* complex of one oxygen vacancy and 2 hydrogen atoms near the m-HfO2(001)/a-SiO2 interface, within monoclinic HfO2, 0.5 Å away from interface no. 2: DFT-HSE06 (remark: one site in one model; a metastable level; includes a wider rearrangement of the stack; this method missed its lab check) Fermi level above the monoclinic HfO2 VBM at which charge states +1 and 0 have equal formation energy 1.72 eV
* a-InGaZnO4 (cooling rate 3 K/ps), Zn atom (bonded to 4 O; 2.12 Å from the defect) at an O vacancy holding two H (charge +2; as one H on metal and a hydroxyl; the missing O was bonded to 2 In and 1 Zn; nearest metals In at 2.1 Å, Zn at 2.1 Å, In at 2.2 Å, Ga at 2.9 Å and Zn at 3.4 Å): DFT-r2SCAN (remark: such values missed their lab check; a learned potential made the glass) C_Q(⁶⁷Zn) 28.4 MHz, quadrupolar asymmetry parameter ηQ 0.70
* insertion reaction TiI4 + SiF2 → Ti(SiF2I)I3 in the gas phase: transition-state theory with Eckart tunneling on r2SCAN-D4//ωB97X-D3(BJ) (remark: the same calculation in ωB97M-V missed its lab check on rates; overstated, as the saddle lies below the reactants; may be far slower at low pressure) decadic logarithm of the reaction rate constant in cm³ per molecule per second at 100 °C in the high-pressure limit -12.9, decadic logarithm of the reaction rate constant in cm³ per molecule per second at 200 °C in the high-pressure limit -13.1, decadic logarithm of the reaction rate constant in cm³ per molecule per second at 300 °C in the high-pressure limit -13.2, decadic logarithm of the reaction rate constant in cm³ per molecule per second at 400 °C in the high-pressure limit -13.3
* native oxide of tungsten, modeled as amorphous WO3 with 4.1 OH per nm², reaction hexyne → C6H9* + H* (by C-H scission; hexyne = 3-hexyne), 1.46 nm² slab cell, gas phase at 10 Pa: transition-state theory on rev-vdW-DF2//r2SCAN+rVV10 (remark: this method missed its lab check on sticking probabilities; a by-product's leaving isn't counted; a lower path may exist; a spin crossing wasn't calculated; its electronic state is in doubt; one patch of a glass that a learned potential made; the product can fall back, so it assumes a further step that takes 1 s; with estimated vibrations) log10 of the site-normalized net reaction rate in s⁻¹ at 150 °C, with competing channels neglected -23.1, log10 of the site-normalized net reaction rate in s⁻¹ at 250 °C, with competing channels neglected -21.5, log10 of the site-normalized net reaction rate in s⁻¹ at 350 °C, with competing channels neglected -20.4, log10 of the site-normalized net reaction rate in s⁻¹ at 450 °C, with competing channels neglected -19.6